## Nb2Rh2GaSb [I-42d, no. 122]
r²SCAN results
largest shear thickness coupling k2: 1.0 %
largest clamped film e31f: 0.53 C/m²
largest harvesting figure: 1.0 GPa

## CaFeV(P2O7)2 [P1, no. 1]
r2SCAN+U and HSE06 results
largest shear thickness coupling k2: 7.7 %
largest clamped film e31f: 0.67 C/m²
largest harvesting figure: 5.7 GPa

## TlBe2(BO3)F2 [R32, no. 155]
r²SCAN results
largest shear thickness coupling k2: 0.0 %
largest clamped film e31f: 0.06 C/m²
largest harvesting figure: 0.04 GPa

## ordered Hg0.25Cd0.75S [P-43m, no. 215]
r2SCAN+rVV10 and r2SCAN results
largest shear thickness coupling k2: 7.3 %
largest clamped film e31f: 0.50 C/m²
largest harvesting figure: 2.4 GPa

## GaSeS [P1, no. 1]
r2SCAN+rVV10 and r2SCAN results
largest shear thickness coupling k2: 8.2 %
largest clamped film e31f: 0.51 C/m²
largest harvesting figure: 3.1 GPa

## GaAl2VO6 [R3, no. 146]
r2SCAN+U and HSE06 results
largest shear thickness coupling k2: 5.3 %
largest clamped film e31f: 0.97 C/m²
largest harvesting figure: 8.0 GPa

## ordered MgSe0.75S0.25 [Pmn21, no. 31]
r2SCAN+rVV10 and r2SCAN results
largest shear thickness coupling k2: 7.8 %
largest clamped film e31f: 0.48 C/m²
largest harvesting figure: 3.5 GPa

## BaGe2P2 [P42mc, no. 105]
r²SCAN results
largest shear thickness coupling k2: 0.1 %
largest clamped film e31f: 0.07 C/m²
largest harvesting figure: 0 GPa

## HfTi2Ni4Sb4 [I-42m]
r²SCAN results
largest shear thickness coupling k2: 0.5 %
largest clamped film e31f: 0.29 C/m²
largest harvesting figure: 0.39 GPa

## LaY3V4O16 [C222, no. 21]
r²SCAN results
largest shear thickness coupling k2: 0.0 %
largest clamped film e31f: 0.03 C/m²
largest harvesting figure: 0.01 GPa

## Co2FeGeO6 [R3, no. 146]
r2SCAN+U and HSE06 results
largest shear thickness coupling k2: 5.5 %
largest clamped film e31f: 0.79 C/m²
largest harvesting figure: 5.4 GPa

## Zn2BeO3 [Imm2, no. 44]
r²SCAN results
largest shear thickness coupling k2: 7.8 %
largest clamped film e31f: 0.82 C/m²
largest harvesting figure: 9.0 GPa